Calculated properties

We ran GGA-PBE on SrHfO3 (Imma, no. 74) and found that its volume is 14.0 Å³ per atom.
When BiScO3 (Pm-3m) is calculated with MACE-MPA-0 (machine-learned potential), the energy relative to the R3c structure is 334.7 meV/atom.
When TiSiO4 (Cmmm) is calculated with r2SCAN meta-GGA, the lowest optical phonon at the zone centre (negative if imaginary) is 122.1 cm⁻¹.
When Ta2Nb2CN3 (I4/mmm) (+1.5% biaxial strain in the (001) plane) is calculated with r2SCAN meta-GGA, the lattice constant a is 4.488 Å, the lattice constant c is 8.812 Å, the density is 11.26 g/cm³, the mean distance to the nearest neighbour is 2.186 Å, the shortest distance from Nb to its first shell of neighbours is 2.145 Å and the longest distance from Nb to its first shell of neighbours is 2.261 Å.
When AuPdIn (F-43m, no. 216) is calculated with RPBE, the volume is 22.1 Å³ per atom.
When MgSc2SiO6 (P-6m2) (at 3 GPa) is calculated with GW (G0W0 from PBEsol), the computed band gap is 3.87 eV.
When WC-type VC (+2% biaxial strain parallel to (0001), zero out-of-plane strain) is calculated with MACE-MPA-0 (machine-learned potential), the energy relative to the unstrained cell is 14.68 meV/atom and the mean in-plane stress, positive in tension is 12.17 GPa.
When TiGe (F-43m) is calculated with HSE06 hybrid DFT, the computed band gap is 0.63 eV.
When ordered PbS0.6Te0.4 (I4/mmm, no. 139) is calculated with rev-vdW-DF2, the volume is 31.2 Å³ per atom.
We ran r2SCAN meta-GGA on ordered Hf0.5Ti1.5NbN3 (P4/mmm, no. 123) and found that its computed band gap is 0.00 eV.
When ordered Sc0.5In0.5N (P3m1, no. 156) is calculated with GGA-PBEsol, the elastic constant C33 is 157.7 GPa and the elastic constant C44 is 48.63 GPa.
We ran PET-OMat-S (machine-learned potential) on MgCdZnO3 (P3m1, no. 156) (-3% (0001) biaxial strain) and found that its energy relative to the unstrained cell is 17.96 meV/atom and its mean in-plane stress, positive in tension is -8.893 GPa.